DFT results

compound, symmetry, case, method, remark, result
β-silicon nitride, -, Ar interstitial, DD-RSH-CAM, a lower state may be missing; this method missed its lab check, only stable charge 0.00 e
an adlayer of atomic Ir on Ir(211), -, 1.09 nm² cell, rev-vdW-DF2, lies above a mixture of thinner and denser layers in rev-vdW-DF2, work function (14.6 per nm²) 5.45 eV; mean Bader charge per adsorbate (14.6 per nm²) -0.04 e
α-cristobalite SiO2(101) with 4.9 single silanols per nm², -, "reaction O-Sn(NMe2)3* → O-SnH(NMe2)2* + MeN=CH2 (β-hydride elimination; following O-H* + Sn(NMe2)4 → O-Sn(NMe2)3* + HNMe2; the grafted Sn is bonded to one O of the surface), 1.63 nm² cell", ωB97M-V//r2SCAN+rVV10 with a CCSD(T) cluster correction, not checked against measurements; other bonds change too, reverse barrier (from the adsorbed products) 2.00 eV
Si2H6 adsorbed on Si-terminated ZrSi2(021) (axes c < a < b), -, -, detailed balance with unit sticking on r2SCAN+rVV10//rev-vdW-DF2, "the same calculation in rev-vdW-DF2 missed its lab check on binding energies; a pose with a barely broken bond is lower; some starts fell apart, so it may be short-lived", log10 of the desorption rate constant in s⁻¹ (200 °C) 11.0; log10 of the desorption rate constant in s⁻¹ (300 °C) 11.9; log10 of the desorption rate constant in s⁻¹ (400 °C) 12.5
atom of hydrogen bound to the aluminum-terminated (100) face of RuAl already covered with 20.5 oxygen atoms per square nanometer, -, surface cell area 1.07 nm², r2SCAN+rVV10//rev-vdW-DF2, the same calculation in rev-vdW-DF2 missed its lab check on clean surfaces; the surface itself rearranges; an adsorbed state may be short-lived; the layer has a lower arrangement that the search missed; may include a further rebuilding of the surface, formation energy (against H2(g)) -0.71 eV; change in adsorption energy from the clean surface (positive if weaker) -0.61 eV
zinc-blende GaAs, F-43m, "P on Ga's site, charge +1, spin 1/2, about C3v symmetry, nucleus: As with 4 Ga at 2.45 to 2.46 Å, 3.99 Å from the atom with the most spin, mean of 6 alike", r2SCAN on HSE06 geometries, -, quadrupole coupling eQVzz/h of ⁷⁵As 9.29 MHz; net spin on the atom (in its Voronoi cell) 0.012 electrons
pristine Cu(111) against a methylated amorphous SiO2 model of SiOCH bearing 2.8 Si-CH3 and 1.4 OH groups per nm², -, "initial uptake of SiH2I2 after the inhibitor (dimethylamino)trimethylsilane (100 Pa; a layer with a one-molecule gap in each cell wherever it stays, which leaves SiOCH with none), precursor gas at 10 Pa", transition-state theory on optB88-vdW//r2SCAN+rVV10 (no better than guessing on published processes), "r2SCAN+rVV10 missed its lab check on sticking probabilities; first steps on ideal surfaces, not a film's selectivity; one patch of a glass that a learned potential made; the slab may have a lower form; this approach missed its lab check on selectivity; uptake on Cu(111) may be too high", log10 of the uptake rate on Cu(111) over that on SiOCH (250 °C) 8.3; log10 of the uptake rate on Cu(111) over that on SiOCH (400 °C) 7.7; log10 of the uptake rate on Cu(111) over that on SiOCH (550 °C) 7.3
SiO2 on Si(001) (model 2), -, "Si atom (bonded to 1 H at 1.46 Å, 1 O at 1.66 Å and 2 Si at 2.37 to 2.38 Å; bonded to the added H; 2.6 Å into the Si from the interface) at a regular Si-Si bond with added H and Cl (charge 0; 1.0 Å into the Si from the interface) in a stack", PBEsol ΔSCF on HSE06 geometries, atoms' shifts narrowly missed their lab check; one small model of the interface; the frozen core made Si's shifts 12% too large in test molecules, core-level Si 2p binding-energy shift (relative to the same atom without the defect) -0.02 eV; initial-state part of the Si 2p shift (relative to the same atom without the defect) -0.30 eV; final-state (screening) part of the Si 2p shift (relative to the same atom without the defect) 0.28 eV
pristine (110) surface of NiAl, -, "Mo(CO)6 adsorbed, 0.92 nm² supercell, gas pressure 10 Pa", transition-state theory on r2SCAN+rVV10, not checked against measurements, "log10 of the equilibrium fractional coverage by the intact molecule, ignoring reactions (250 °C) -6.7"
S solute at the Σ13(510)[001] symmetric tilt grain boundary of fcc Cu, -, "Cu-site substitution, solute areal density 3.07 nm⁻²", DFT-r2SCAN, -, "shortest S-Cu distance 2.28 Å; Bader charge of the S solute -0.78 e; expansion normal to the boundary, relative to the clean one 0.03 Å"
"InGaZnO4 (amorphous, quench rate = 270 K/ps)", -, "O atom (bonded to 2 Ga and 1 Zn; 2.93 Å from the defect) at interstitial H (charge +1; as a hydroxyl; nearest metals Ga at 2.5 Å, Zn at 2.5 Å, Ga at 2.7 Å, Ga at 3.4 Å and In at 3.4 Å)", DFT-r2SCAN, "not checked against measurements; a learned potential made the glass; without the cell's charged background, about 0.2 eV higher per unit of positive charge; with the core hole its sign may differ", initial-state O 1s binding-energy shift (relative to its element's mean in the defect-free film) 0.04 eV; initial-state O 1s binding-energy shift (relative to the same atom without the defect) 0.12 eV
an antiparallel bilayer of MoSi2N4 sliding from AbBcBbA BaAcAaB to AbBcBbA CbBaBbC stacking, -, "sites lettered from the bottom, anions in capitals", optB86b-vdW, not checked against measurements; sensitive to the choice of valence shells, interlayer binding energy (in AbBcBbA BaAcAaB stacking) 29.26 meV/Å²; sliding barrier (out of AbBcBbA BaAcAaB stacking) 38.43 meV per unit cell; sliding barrier per area (out of AbBcBbA BaAcAaB stacking) 5.266 meV/Å²; sliding barrier (out of AbBcBbA CbBaBbC stacking) 0.64 meV per unit cell; peak interlayer shear stress (out of AbBcBbA BaAcAaB stacking) 1096 MPa
oxygen interstitial in a-In2O3, -, "site where the 0 charge state forms a peroxide anion, one O coordinated to three In at 2.17, 2.46 and 2.46 Å, the other to two In at 2.12 and 2.22 Å", DFT-r2SCAN, "a learned potential made the glass; not checked against measurements, and a related check on crystals missed; a single hole may be bound too weakly; one site in one model; includes a lasting rearrangement of the glass", effective correlation energy U -0.33 eV
M-phase (P21/c) HfO2 (-111) film with 2 layers of metal ions and vacuum on both sides, -, zero adsorbate coverage, HSE06 on r2SCAN+rVV10 geometries, not checked against measurements, surface energy (mean of both faces) 1.09 J/m2; energy relative to the bulk monoclinic (P21/c) phase 743.8 meV per cation; magnitude of the difference between its faces' vacuum levels 0.00 eV
amorphous In-Ga-Zn oxide (In:Ga:Zn = 10:1:1), -, "O atom (of a hydroxyl; neighbours In at 2.24 Å (which has 5 O), In at 2.29 Å (6 O), In at 2.34 Å (6 O); H at 0.974 Å; 0.97 Å from the defect) at interstitial H (charge +1; as a hydroxyl; nearest metals In at 2.6 Å, In at 2.7 Å, In at 2.8 Å, Ga at 3.0 Å and In at 3.2 Å)", LAK ΔSCF on r2SCAN geometries, "a learned potential made the glass; without the cell's charged background, about 0.2 eV higher per unit of positive charge", core-level O 1s binding-energy shift (relative to its element's mean in the defect-free film) 2.48 eV
gas-phase reaction SiCl3N(CH3)2 → CH3NCH2 + SiHCl3, -, -, RPBE//PBE0-D3(BJ), not checked against measurements, reaction enthalpy at 298 K 114.5 kJ/mol
electron-impact fragmentation of CrO2H2 gas into a rearranged CrO2H⁺ cation and the atomic anion H⁻, -, -, B2GP-PLYP-D3(BJ)//ωB97X-D3(BJ), not checked against measurements; the double hybrid and the other functionals disagree; spin-contaminated, thermochemical threshold energy at 0 K 10.35 eV
"loss of one H atom from adsorbed CH3O to the Ru(10-11) surface, leaving HCHO* and H*", -, -, RPBE//rev-vdW-DF2, not checked against measurements, reaction energy (each species adsorbed separately) -0.10 eV
Sc adatom on free-standing tetravacancy graphene (missing one C and its 3 nearest neighbours), -, -, HSE06+rVV10 on r2SCAN+rVV10 geometries, not checked against measurements; a trap on the path costs more to leave; leaving the opening costs more, barrier to pass through the sheet from where it lands 0.20 eV
wurtzite-type ZnO with magnesium substituted on 50% of the cation sites, -, "(0001) film, ε_xx = ε_yy = -1%, single SQS cell (Zn24Mg24O48), single ferroelectric domain", DFT (LDA), not checked against measurements, elastic constant C11 214 GPa; elastic constant C12 128 GPa; elastic constant C13 113 GPa; elastic constant C33 213 GPa; elastic constant C44 42 GPa
gaseous GeCl(NMe2), -, name: chloro(dimethylamido)germanium, ωB97M-V//ωB97X-D3(BJ), -, change in the cation's energy on relaxing from the neutral's geometry -0.55 eV; change in the anion's energy on relaxing from the neutral's geometry -0.38 eV
amorphous In-Ga-Zn oxide (In:Ga:Zn = 4:2:3), -, "O atom (bonded to 2 In, 1 Ga and 1 Zn at 1.87 to 2.38 Å), defect-free, quenched sample 2", HSE06 on r2SCAN geometries, such values missed their lab check; a learned potential made the glass, quadrupole coupling C_Q of ¹⁷O -2.51 MHz
"dissociative attachment of a free electron to ZrCl4(NH3) (gas phase, products ZrCl3(NH3)⁻ and Cl)", -, -, B2GP-PLYP-D3(BJ)//ωB97X-D3(BJ), not checked against measurements, thermochemical threshold energy at 0 K 3.92 eV
4H-silicon carbide, P63mc, "Mn dopant on a Si site, at a cubic (k) Si lattice site, total spin moment 3 μB in the 0 charge state and 4 μB in the -1 charge state", DFT-r2SCAN, such values missed their lab check, "relaxation energy (charge 0, from the geometry of charge -1) 0.33 eV; Huang Rhys factor (charge 0, from the geometry of charge -1) 4.5; effective phonon energy (charge 0, along the 0/-1 configuration coordinate) 64 meV; relaxation energy (charge -1, from the geometry of charge 0) 0.35 eV; Huang Rhys factor (charge -1, from the geometry of charge 0) 4.7; effective phonon energy (charge -1, along the 0/-1 configuration coordinate) 66 meV"